gaseous IrO2F2 (name: difluorodioxoiridium) was studied in r2SCAN-D4//ωB97X-D3(BJ) (remark: not checked against measurements; the double hybrid and the other functionals disagree), where its anion vertical electron detachment energy (VEDE) equals 4.56 eV. Within PBE0-D3(BJ)//ωB97X-D3(BJ), gaseous Hf(CF3)(OMe)3 (name: trimethoxo(trifluoromethyl)hafnium) (remark: not checked against measurements; the ion is at best metastable) is found to have an anion vertical electron detachment energy (VEDE) of 1.42 eV. Within B2GP-PLYP-D3(BJ)//ωB97X-D3(BJ), gaseous HfI(NMe2) (name: (dimethylamido)iodohafnium) (remark: not checked against measurements; spin-contaminated; probably a little low, as the bonds to iodine come out too short) is found to have an anion vertical electron detachment energy (VEDE) of 0.94 eV. gaseous ClF3 (name: chlorine trifluoride) was studied in ωB97M-V//ωB97X-D3(BJ) (remark: not checked against measurements; spin-contaminated), where its anion vertical electron detachment energy (VEDE) equals 5.46 eV. Within r2SCAN-D4//ωB97X-D3(BJ), gaseous MoCl(CO)2 (name: dicarbonylchloromolybdenum) (remark: not checked against measurements) is found to have an anion vertical electron detachment energy (VEDE) of 2.87 eV. Within B2GP-PLYP-D3(BJ)//ωB97X-D3(BJ), gaseous Cu(acac)(NCMe) (name: (acetonitrile)(acetylacetonato)copper) (remark: not checked against measurements; the ion is at best metastable) is found to have an anion vertical electron detachment energy (VEDE) of 0.92 eV. Within CCSD(T)//ωB97X-D3(BJ), gaseous PhCN (name: benzonitrile) (remark: not checked against measurements) is found to have an anion vertical electron detachment energy (VEDE) of 0.09 eV. Within ωB97M-V//ωB97X-D3(BJ), gaseous CH2BrI (name: bromoiodomethane) (remark: not checked against measurements; spin-contaminated) is found to have an E(neutral) − E(anion) at the optimised anion geometry (weakly bound fragments) of 3.18 eV. Within B2GP-PLYP-D3(BJ)//ωB97X-D3(BJ), gaseous IrOI2 (name: diiodooxoiridium) (remark: not checked against measurements; spin-contaminated; probably a little low, as the bonds to iodine come out too short) is found to have an anion vertical electron detachment energy (VEDE) of 3.12 eV. gaseous RhI4 (name: rhodium tetraiodide) was studied in PBE0-D3(BJ)//ωB97X-D3(BJ) (remark: not checked against measurements; a ground state's spin is unsure; probably a little low, as the bonds to iodine come out too short), where its anion vertical electron detachment energy (VEDE) equals 3.99 eV. Within ωB97M-V//ωB97X-D3(BJ), gaseous PhCOOH (name: benzoic acid) (remark: not checked against measurements) is found to have an anion vertical electron detachment energy (VEDE) of 0.40 eV. gaseous CF3CH=CHF (name: (E)-1,3,3,3-tetrafluoropropene) was studied in B2GP-PLYP-D3(BJ)//ωB97X-D3(BJ) (remark: not checked against measurements; the ion is at best metastable), where its anion vertical electron detachment energy (VEDE) equals 0.93 eV. Within B2GP-PLYP-D3(BJ)//ωB97X-D3(BJ), gaseous CF3OCF=CF2 (name: perfluoro(methyl vinyl ether)) (remark: not checked against measurements) is found to have an anion vertical electron detachment energy (VEDE) of 2.42 eV. gaseous PbOF2 (name: difluorooxolead) was studied in ωB97M-V//ωB97X-D3(BJ) (remark: not checked against measurements; not a one-electron transition, so may not be a spectrum's first strong band), where its anion vertical electron detachment energy (VEDE) equals 4.67 eV. gaseous RhMeCl2 (name: dichloro(methyl)rhodium) was studied in CCSD(T)//ωB97X-D3(BJ) (remark: not checked against measurements), where its anion vertical electron detachment energy (VEDE) equals 3.52 eV. Within PBE0-D3(BJ)//ωB97X-D3(BJ), gaseous HfCl(NMe2)3 (name: chlorotris(dimethylamido)hafnium) (remark: not checked against measurements; the ion is at best metastable) is found to have an anion vertical electron detachment energy (VEDE) of 0.96 eV.